First-principles data

With HSE06-D3(BJ)//r2SCAN+rVV10, we obtain for the reaction O-AlMe(OiPr)* + NH2 → O-Al(OiPr)(CH2)* + NH3 (hydrogen abstraction by a radical; following O-H* + AlMe2(OiPr) → O-AlMe(OiPr)* + CH4; the grafted Al is bonded to one O and one OH of the surface) on α-cristobalite SiO$_{2}$(101) at a hydroxyl coverage of 4.9 nm⁻² (one OH per silanol Si) (cell area 1.63 nm²) (remark: not checked against measurements; no other adsorption site was searched) a ΔE$_{ads}$ of the pre-reaction complex (negative when bound) of -0.08 eV.
With HSE06-D3(BJ)//r2SCAN+rVV10 with a CCSD(T) cluster correction, we obtain for the etch step (*Si)2(*SiH)Si(NH2) + HF(g) → (*Si)2(*SiH)SiF + NH3(g) (HF replacing NH2) on Si(100)-(2×1) fully covered by NH$_{2}$–Si–Si–H dimers, all oriented the same way within the row (cell area 1.18 nm²) (remark: not checked against measurements) a ΔE$_{ads}$ prior to reaction (< 0 when bound) of -0.65 eV, an E(separated products) − E(separated reactants) of -0.78 eV, a reaction energy before product desorption (relative to isolated reactants) of -1.12 eV and a desorption energy of the gas-phase product of 0.34 eV.